Calculations on BaPd2Sb2 (P4/nmm) (r2SCAN structure) with PBEsol yield an a-axis ρ₀λ figure of merit in the constant-mean-free-path approximation of 12.8 ×10⁻¹⁶ Ω m², a product of bulk resistivity and electron mean free path for current along c, with constant mean free path of 71.0 ×10⁻¹⁶ Ω m² and a ρ0λ from the directionally averaged conductivity in the constant-mean-free-path approximation of 17.6 ×10⁻¹⁶ Ω m².
With LAK, we obtain for CaCu2Ge2 (I4/mmm) (r2SCAN structure) an a-axis ρ₀λ figure of merit in the constant-mean-free-path approximation of 14.6 ×10⁻¹⁶ Ω m², a product of bulk resistivity and electron mean free path for current along c, with constant mean free path of 9.89 ×10⁻¹⁶ Ω m² and a ρ0λ from the directionally averaged conductivity in the constant-mean-free-path approximation of 12.6 ×10⁻¹⁶ Ω m².